First-principles data

When Zr2FeGa8 (P4/mmm) is calculated with DFT-r2SCAN, the net spin moment is 0.00 μB per atom.

We ran HSEsol on Cs8LaSm7Ge8Se32 (P1) (remark: 4f moments left out) and found that its net spin moment is 0.00 μB per atom.

When kesterite Cu2HgSnS4 is calculated with r2SCAN+rVV10, the net spin moment is 0.00 μB per atom.

When CuCrAs2S6 (C2/c) is calculated with r2SCAN+rVV10 (remark: the magnetic order is undecided), the net spin moment is 0.30 μB per atom.

We ran r2SCAN+rVV10 on zabuyelite (Li2CO3) (C2/c) and found that its net spin moment is 0.00 μB per atom.

We ran r2SCANh on Ag16Hg7RuSi8O32 (P1) (remark: the magnetic order is undecided) and found that its net spin moment is 0.05 μB per atom.

We ran r2SCAN+U+rVV10 on CuTiF6 (P-1) and found that its net spin moment is 0.00 μB per atom.

When W23RuRh48 (Pm) is calculated with DFT-r2SCAN, the net spin moment is 0.00 μB per atom.

When Sr3Cu2In3 (C2/m) is calculated with DFT-r2SCAN, the net spin moment is 0.00 μB per atom.

When K5CuSb2 (R-3m) is calculated with DFT-r2SCAN, the net spin moment is 0.00 μB per atom.

When BiIn7V8O28 (C2) is calculated with DFT-r2SCAN (remark: the magnetic order is undecided), the net spin moment is 0.18 μB per atom.

When BaSiO3 (barium metasilicate) (P-1) is calculated with DFT-r2SCAN, the net spin moment is 0.00 μB per atom.

We ran DFT-r2SCAN on CsTaWO6 (Ima2) and found that its net spin moment is 0.00 μB per atom.

We ran DFT-r2SCAN on YMnSn2 (Pbam) and found that its net spin moment is 0.94 μB per atom.

We ran DFT-r2SCAN on Sr2PdAl2 (Immm) and found that its net spin moment is 0.00 μB per atom.

We ran DFT-r2SCAN on 6H-Ba4Ta2O9 (P63/m) and found that its net spin moment is 0.00 μB per atom.

When LaIr2B2C (I4/mmm) is calculated with DFT-r2SCAN, the net spin moment is 0.00 μB per atom.

We ran DFT-PBEsol on Ta8Sn (I4/mmm) and found that its net spin moment is 0.00 μB per atom.

We ran DFT-PBEsol on V3GaN (Cmcm) and found that its net spin moment is 0.00 μB per atom.

We ran r2SCAN+rVV10 on Sc3TlO (Pm-3m) and found that its net spin moment is 0.00 μB per atom.

When Rb2Hg3Se4 (Ibam) is calculated with r2SCAN+rVV10, the net spin moment is 0.00 μB per atom.

We ran r2SCAN+rVV10 on ZrVW (Imma) (remark: the magnetic order is undecided) and found that its net spin moment is 0.00 μB per atom.

When MoTe2O7 (P21/c) is calculated with DFT-HSE06, the net spin moment is 0.00 μB per atom.

When ε-bismuth oxide is calculated with DFT-r2SCAN, the net spin moment is 0.00 μB per atom.